DFT results

compound, symmetry, case, method, computed minimum direct band gap [eV]
Al1 Cl3, C2/m, "freestanding sheet, 1-layer", PBE+D3(BJ), 5.527